Computed values

[HSE06 ΔSCF on r2SCAN+rVV10 geometries] hydroxylated monoclinic HfO2(-111), with 2.3 terminal OH and 2.3 bridging OH per nm², C atom (in C8H19HfO3; bonded to O and 3 C; one of 2 alike) of the adsorbed product of the step O-Hf(OtBu)3* + H2O → O-Hf(OH)(OtBu)2* + tBuOH (earlier: Hf(OtBu)4 binds at O-H and loses OtBu as tBuOH), coverage 0.76 per nm² (remark: its lab check passed, but had no case like this; the product may have lower forms): core-level C 1s binding energy (from the vacuum level of the adsorbate-free surface, calibrated to one measured line) = 292.04 eV